Simulation summary

r2SCAN run on Ti₅Al₂C₃ MAX phase(0001) surface (remark: on the Al side of (0001), nearest to Al) finished: ΔE‡_diss(H₂O*, r²SCAN) = 0.48 eV, transition-state (TS) energy for H₂O splitting at the r2SCAN level = -0.104 eV
TASK run on beta-Al₂TiO₅ finished: computed difference between the minimum direct gap and the fundamental gap with the TASK functional = 0.23 eV
r2SCAN run on Sc2Ni2Ge (C2/c) finished: V/N = 15.6 Å³/atom
r2SCAN run on Bi₂Ga₄O₉ (P2₁2₁2) finished: clamped-ion permittivity ε_∞ computed with the r2SCAN functional = 4.31
LDA run on La₂Cu₂Ag(041) surface (Cmmm) finished: surface energy γ = 1.02 J m-2
r²SCAN+rVV10 run on ordered Mg₀.₅Zn₀.₅Se (P-4m2) finished: relative area of the {001} form in the equilibrium morphology = 4 %
r2SCAN run on CrGe₁₅Te₈Se₈ (P1) finished: rigidity modulus = 21 GPa, modulus of elasticity in tension = 49 GPa
r²SCAN+D4 run on VSe₂I₂ (C2/m) finished: E_exf = 11.3 meV/Å²